{"formula": "W2MoSe6", "sg": "P-6m2", "case": "-0.75% biaxial strain in the (0001) plane", "xc": "sX-LDA", "calculated band gap [eV]": 1.3}
{"formula": "Sr3In2O5Te", "sg": "P4/mmm", "xc": "DFT (LDA)", "calculated band gap [eV]": 0.0}
{"formula": "Ba2Au2Zn", "sg": "C2/m", "case": "-1.6% biaxial strain in the (001) plane", "xc": "DFT-PBEsol", "calculated band gap [eV]": 0.0}
{"formula": "Ag2Al3", "sg": "I4/mmm", "case": "on the lattice of Cu2Al3", "xc": "DFT-r2SCAN", "calculated band gap [eV]": 0.0}
{"formula": "Fe2InSi", "sg": "P4/mmm", "case": "spins ferromagnetic", "xc": "HISS", "calculated band gap [eV]": 0.0}
{"formula": "Ca2GeSe4", "sg": "Cmmm", "xc": "HSEsol", "calculated band gap [eV]": 0.4}
{"formula": "KMnVF6", "sg": "P312", "case": "-3% biaxial strain in the (0001) plane", "xc": "DFT-HSE06", "calculated band gap [eV]": 3.6}
{"formula": "Mg4Nb2O9", "sg": "P63/m", "xc": "DFT-PBEsol", "calculated band gap [eV]": 4.0}